First-principles data

| crystal | space group | functional | density of states within about 0.2 eV of the Fermi level [states/eV per atom] |
|---|---|---|---|
| tetragonal Ti₂Ru₃In | P4/mmm, tetragonal | HSE06 | 0.365 |
| hexagonal WTi₃C₄ | P6̄m2, hexagonal | HSE12 | 0.501 |